Computed values

| Compound | Space group | Functional | Energy of formation [eV per atom] |
|---|---|---|---|
| Ti5Mo | Cmmm | PET-OMat-S (machine-learned potential) | -0.02 |